DFT results

r²SCAN gives K3NdV2O8 (P21/m) a formation energy from the elements of -2.79 eV per atom.
r²SCAN predicts that CuZrNS (R-3m) has an elastic shear modulus of 59 GPa and a Young's modulus of 156 GPa.
r²SCAN gives the (110) surface plane of Sr3IrO6 (P21/c) a surface energy γ of 1.09 J/m^2.
HSE06 predicts that CsAsSe2 (C2/c) has a calculated lowest direct bandgap of 2.68 eV and a calculated band gap in the presence of spin-orbit coupling of 2.49 eV.
r²SCAN gives SnNb2O6 (C2/c) a self-trapping energy of the electron polaron of 0.21 eV and a self-trapped electron level depth of 0.87 eV.
r²SCAN+rVV10 gives CsTa8Te12 (P-1) an elastic shear modulus of 12 GPa and a Young's modulus of 31 GPa.
the RPA on formation and cohesion (on r²SCAN's orbitals) gives NaTaPd6 (P4/mmm) a compound formation energy from RPA total energies of -0.34 eV per atom and a cohesive energy in the random-phase approximation of 4.15 eV per atom.
r²SCAN predicts that the (151) surface of HfAlSi (Cmcm) has a workfunction of 3.93 eV.
r²SCAN predicts that Lu2Sc2O4(OH)2Se (R-3m) has a high-frequency dielectric constant ε_∞ (r2SCAN) of 4.65.
r²SCAN gives the (113) surface plane of Ti2Ni4Pd5Zn (P4/mmm) a surface energy γ of 1.89 J/m^2.
r²SCAN gives Na2Hf2As2O (I4/mmm) a calculated E_g of 0.00 eV.
r²SCAN+rVV10 predicts that the (100) surface of W3O8(SO4) (P21/c) has an ionisation potential from a semi-local functional of 9.63 eV and an electron affinity χ from a semilocal functional of 8.04 eV.
r²SCAN predicts that Ba3Sr4Ge13 (P21/m) has a formation energy from the elements of -0.57 eV per atom.
r²SCAN+rVV10 predicts that CrNb2Mo2O14 (Cm) has a crystallographic density D_x of 4.41 g/cm3, a decomposition energy ΔE_d (compound minus competing phases) of 56 meV/atom and a cohesive energy of the solid of 5.90 eV per atom.
r²SCAN gives Eu3GaO (P21/m) an elastic shear modulus of 25 GPa and a Young's modulus of 63 GPa.
r²SCAN gives CuGeTeO6 (C2) a largest atom-resolved magnetic moment of 0.73 μB, a magnetization of 0.00 T and a magnetic energy difference ΔE = E_other − E_FM (lowest-energy other order) of -12 meV per magnetic atom.
PBEsol predicts that NaWO3 (Pm-3m) has an elastic shear modulus of 109 GPa and a Young's modulus of 282 GPa.
HSEsol gives Ba2MgS3 (Pnma) a net magnetic moment μ of 0.00 Bohr magnetons per atom.
PBEsol predicts that KCuSi4O9 (C2/m) has a net magnetic moment μ of 0.00 Bohr magnetons per atom.
r²SCAN predicts that BaCd2WN4 (I-42m) has an elastic shear modulus of 37 GPa and a Young's modulus of 99 GPa.
r²SCAN predicts that the (101) surface plane of TaHg2Ga (P4/mmm) has a surface energy γ of 0.53 J/m^2.
HSE06 gives YAl3I12 (R3c) a calculated band gap in the presence of spin-orbit coupling of 2.32 eV.
HSE06 gives KCuO (Cmcm) a net magnetic moment μ of 0.00 Bohr magnetons per atom.
r²SCAN+rVV10 predicts that AuSbO4 (P2/m) has a formation energy from the elements of -0.90 eV per atom.